Simulation summary

Q: What does RPBE at r²SCAN's lattice give for the Si–Be complex (Si$_{In}$–Be$_{In}$) in zinc-blende InP (F$\bar{4}$3m) (charge 0, Cs symmetry, local vibrational mode: the highest of 12 found about its light atoms) (remark: further local modes may be missing; the cell may be too small)?
A: The harmonic frequency calculated in the 64-atom host supercell with one k-point is 487 cm⁻¹.